First-principles data

At the PBEsol at r2SCAN's lattice level, the point defect O_i in 4H-SiC (4H structure, net charge -2, C3v-symmetric geometry) (remark: further local modes may be missing) shows an interatomic distance d_O–Si from the defect O, averaged over 4 adjacent Si atoms of 1.794 angstrom.